When CrCaRbCl6 in P-31c, No. 163 is calculated with r2SCAN+U+rVV10, the electron DOS mass m_de is 16 m_e, the effective DOS N_c (T = 300 K) is 1.6e+21 cm⁻³, the separation between the lowest conduction band and the next one of the same spin is 0.00 eV, the energy of the opposite-spin conduction band minimum above the CBM is 1.32 eV, the hole effective mass m_h* is 14 m_e and the hole DOS effective mass is 10 m_e. We ran DFT (r2SCAN) on Zn2Mg2RbP3 in R-3m, No. 166 and found that its electron DOS mass m_de is 0.15 m_e, its effective DOS N_c (T = 300 K) is 1.5e+18 cm⁻³, its splitting between the lowest and second-lowest conduction bands is 2.03 eV, its hole effective mass m_h* is 0.97 m_e, its hole DOS effective mass is 2.0 m_e and its N_V (300 K) is 7e+19 cm⁻³.